Calculations on Hf-site Ba in m-HfO<sub>2</sub> (N↑ − N↓ equivalent to 1 μB at q = -1 and 0 μB at q = -2) with r2SCAN (remark: one charge is never the lowest (negative U); such values missed their lab check) yield a relaxation energy (charge -1, from the geometry of charge -2) of 0.79 eV, a Huang Rhys factor (charge -1, from the geometry of charge -2) of 32, an effective phonon energy (charge -1, along the -1/-2 configuration coordinate) of 18 meV, a relaxation energy (charge -2, from the geometry of charge -1) of 1.43 eV, a Huang Rhys factor (charge -2, from the geometry of charge -1) of 58 and an effective phonon energy (charge -2, along the -1/-2 configuration coordinate) of 21 meV.
With r2SCAN, we obtain for Ta on a lattice site in c-Si (N↑ − N↓ equivalent to 1 μB at q = 0 and 2 μB at q = -1) (remark: such values missed their lab check) a relaxation energy (charge 0, from the geometry of charge -1) of 0.03 eV, a Huang Rhys factor (charge 0, from the geometry of charge -1) of 1.1, an effective phonon energy (charge 0, along the 0/-1 configuration coordinate) of 25 meV, a relaxation energy (charge -1, from the geometry of charge 0) of 0.03 eV, a Huang Rhys factor (charge -1, from the geometry of charge 0) of 1.1 and an effective phonon energy (charge -1, along the 0/-1 configuration coordinate) of 25 meV.
Calculations on interstitial Ir in wurtzite GaN in P63mc (net spin 1 μB at charge +2 and 0 μB at charge +1) with r2SCAN (remark: one charge is never the lowest (negative U); such values missed their lab check) yield a relaxation energy (charge +2, from the geometry of charge +1) of 0.50 eV, a Huang Rhys factor (charge +2, from the geometry of charge +1) of 12, an effective phonon energy (charge +2, along the +2/+1 configuration coordinate) of 35 meV, a relaxation energy (charge +1, from the geometry of charge +2) of 0.57 eV, a Huang Rhys factor (charge +1, from the geometry of charge +2) of 12 and an effective phonon energy (charge +1, along the +2/+1 configuration coordinate) of 41 meV.
With r2SCAN, we obtain for Ga-site Mn in monoclinic Ga<sub>2</sub>O<sub>3</sub> (Ga site type: 6 × O at mean 2.00 Å, spin polarization 4 μB at q = 0 and 5 μB at q = -1) (remark: from an extrapolated curve; such values missed their lab check) a relaxation energy (charge -1, from the geometry of charge 0) of 1.12 eV and a Huang Rhys factor (charge -1, from the geometry of charge 0) of 24.
With HISS, we obtain for Si-site C in α-quartz SiO<sub>2</sub> (N↑ − N↓ equivalent to 1 μB at q = +1 and 0 μB at q = 0) (remark: from an extrapolated curve; such values missed their lab check) a relaxation energy (charge +1, from the geometry of charge 0) of 2.75 eV.
With r2SCAN, we obtain for interstitial Fe in 4H-SiC in P63mc (net spin 1 μB at charge -1 and 0 μB at charge -2) (remark: such values missed their lab check) a relaxation energy (charge -1, from the geometry of charge -2) of 0.30 eV, a Huang Rhys factor (charge -1, from the geometry of charge -2) of 4.4, an effective phonon energy (charge -1, along the -1/-2 configuration coordinate) of 58 meV, a relaxation energy (charge -2, from the geometry of charge -1) of 0.28 eV, a Huang Rhys factor (charge -2, from the geometry of charge -1) of 4.1 and an effective phonon energy (charge -2, along the -1/-2 configuration coordinate) of 58 meV.
With HSE06, we obtain for a H interstitial defect in beta-Si<sub>3</sub>N<sub>4</sub> (net magnetization 1 μB (q = 0), 0 μB (q = -1), metastable geometry for q = -1) (remark: one charge is never the lowest (negative U); such values missed their lab check) a relaxation energy (charge 0, from the geometry of charge -1) of 2.06 eV and a relaxation energy (charge -1, from the geometry of charge 0) of 1.61 eV.
Calculations on a C interstitial defect in sapphire (Al<sub>2</sub>O<sub>3</sub>) (net magnetization 1 μB (q = +1), 0 μB (q = 0), metastable geometry for q = 0) with r2SCAN (remark: one charge is never the lowest (negative U); such values missed their lab check) yield a relaxation energy (charge +1, from the geometry of charge 0) of 1.98 eV and a relaxation energy (charge 0, from the geometry of charge +1) of 3.02 eV.
Calculations on O-site Se in Ga1 In1 O4 Zn1 in P2/m (ordered cations, at the O site with nearest neighbours 1 Ga + 3 In (d<sub>avg</sub> = 2.15 Å), spin moment 0 μB in the +4 charge state and 1 μB in the +3 charge state) with HSE06 (remark: it has rearranged away from the named sites; one charge is never the lowest (negative U); an unsure charge correction; such values missed their lab check) yield a relaxation energy (charge +4, from the geometry of charge +3) of 2.05 eV, a Huang Rhys factor (charge +4, from the geometry of charge +3) of 53, an effective phonon energy (charge +4, along the +4/+3 configuration coordinate) of 36 meV and an effective phonon energy (charge +3, along the +4/+3 configuration coordinate) of 21 meV.
With DD-r²SCAN, we obtain for Zr-site Cr in m-ZrO<sub>2</sub> (N↑ − N↓ equivalent to 0 μB at q = +2 and 1 μB at q = +1) (remark: the same atoms are lower as another defect; the spin is unsure; a lower electronic state was found; such values missed their lab check) a relaxation energy (charge +2, from the geometry of charge +1) of 1.19 eV, a Huang Rhys factor (charge +2, from the geometry of charge +1) of 27, an effective phonon energy (charge +2, along the +2/+1 configuration coordinate) of 39 meV, a relaxation energy (charge +1, from the geometry of charge +2) of 1.26 eV, a Huang Rhys factor (charge +1, from the geometry of charge +2) of 37 and an effective phonon energy (charge +1, along the +2/+1 configuration coordinate) of 29 meV.
With r2SCAN, we obtain for La-site Zn in hexagonal La<sub>2</sub>O<sub>3</sub> in P-3m1 (N↑ − N↓ equivalent to 2 μB at q = +1 and 1 μB at q = 0) (remark: the same atoms are lower as another defect; from an extrapolated curve; such values missed their lab check) a relaxation energy (charge +1, from the geometry of charge 0) of 0.81 eV.